r²SCAN+rVV10 gives the reaction MoCl5 → MoCl4* + Cl* at a full inhibitor layer of pyrrole (bound by pyrrole + OH* → C4H4N* + H2O; 2.7 per nm²) on amorphous Al2O3 with 7.2×10¹⁴ OH/cm² (in-plane cell area 1.11 nm²) (remark: one patch of a glass that a learned potential made; the slab has a lower form) an atoms-in-molecules (AIM) charge of the reacting Al atom at the transition state of 2.55 e, an atoms-in-molecules (AIM) charge of the reacting O atom at the transition state of -1.36 e, an atoms-in-molecules (AIM) charge of the reacting Mo atom at the transition state of 2.08 e and an atoms-in-molecules (AIM) charge of the reacting Cl atom at the transition state of -0.73 e. r²SCAN+rVV10 predicts that the reaction NH2* + EtOH → OEt* + NH3 (EtOH = ethanol) on AlN(0001) with θ(NH2) = 0.75 and θ(NH3) = 0.25 per top-layer Al atom (in-plane cell area 1.00 nm²) (remark: an unconfirmed saddle; the polar slab has an unscreened field) has an atoms-in-molecules (AIM) charge of the reacting Al atom at the transition state of 2.53 e, an atoms-in-molecules (AIM) charge of the reacting N atom at the transition state of -1.27 e, an atoms-in-molecules (AIM) charge of the reacting O atom at the transition state of -1.31 e and an atoms-in-molecules (AIM) charge of the reacting H atom at the transition state of 0.41 e. r²SCAN+rVV10 predicts that the reaction AlMe2(OiPr) → AlMe(OiPr)* + Me* (AlMe2(OiPr) = isopropoxodimethylaluminium) at a full inhibitor layer of butanethiol (bound by BuSH → C4H9S* + ½ H2; 5.7 per nm²), less one molecule per cell, on bare Ru(0001) (1.57 nm² cell) has an atoms-in-molecules (AIM) charge of the reacting Al atom at the transition state of 2.25 e and an atoms-in-molecules (AIM) charge of the reacting C atom at the transition state of -0.31 e. r²SCAN+rVV10 predicts that the ligand transfer F* + HCl → Cl* + HF, which hands Cl to a top Al atom (originally bonded to 6 F) on α-AlF3(01-12), six-coordinated site (1.92 nm² slab cell) (remark: the saddle may be that of another motion) has an atomic charge of the reacting Al atom at the transition state from Bader analysis of 2.66 e, an atomic charge of the reacting F atom at the transition state from Bader analysis of -0.88 e, an atomic charge of the reacting H atom at the transition state from Bader analysis of 0.32 e and an atomic charge of the reacting Cl atom at the transition state from Bader analysis of -0.29 e. r²SCAN+rVV10 gives the reaction O-AlMe2* + H2O + H2O → O-AlMe(OH)* + CH4 + H2O (co-reactant's ligand exchange; following O-H* + AlMe3 → O-AlMe2* + CH4; the grafted Al is bonded to one O and one OH of the surface) on low-cristobalite SiO2(101) with 4.9 single silanol groups per square nanometre (in-plane supercell area 1.63 nm²) a Bader partial charge of the reacting aluminum atom at the transition state of 2.49 e and a Bader partial charge of the reacting carbon atom at the transition state of -0.72 e.